Calculations on Fe6CoPtPd2Ni2 [Cm] with BLYP (remark: doubtful: it includes the strain energy of another functional's geometry) yield a mixing energy relative to Fe3PtPdNi and Fe3CoPdNi in the Amm2 structure of 4.881 meV/atom.